DFT results

SCAN gives a (100) slab of orthorhombic ordered AlP₀.₅As₀.₅ (Pca2₁) (film thickness 13.6 Å) (remark: doubtful: it includes the strain energy of another functional's geometry) an E_surf of 0.7 J/m².
r2SCAN+SOC gives monoclinic Hf₆N₅ (C2/m) a near-Fermi-level density of states (DOS, window half-width ≈ 0.4 eV) of 0.336 states/eV per atom.
DFT-PBEsol gives an Au_Ag center in tetragonal W₄Ag (I4/m) (on 1 of 5 sublattice sites) an energy of substitution of -0.7 eV.
optPBE-vdW gives Sc substituting for Hf in HfCo4Ga3 (P4/mmm) (1 in 4) a near-Fermi-level density of states (DOS, window half-width ≈ 0.4 eV) of 0.635 states/eV per atom.
hybrid DFT (HSE06) predicts that a neutral Sn_Ca center in tetragonal Ca₂CoSn₈ (P4/mmm) (cell size N_atoms = 33) has a near-Fermi-level density of states (DOS, window half-width ≈ 0.4 eV) of 0.344 states/eV per atom.
HSEsol predicts that a (112̄0) slab of hexagonal MnCuGa (P6̄m2) (film thickness 6.1 Å) has an electron work function of 4.5 eV.
hybrid DFT (HSE06) gives Sb substituting for Ge in Ta6AlGe (Pm-3) (1 in 4) a near-Fermi-level density of states (DOS, window half-width ≈ 0.4 eV) of 0.838 states/eV per atom.
DFT-PBEsol predicts that a Ga_Ge center in a sheet of AlGeTe₃ (on 1 of 4 sublattice sites) has a near-Fermi-level density of states (DOS, window half-width ≈ 0.4 eV) of 0.368 states/eV per atom.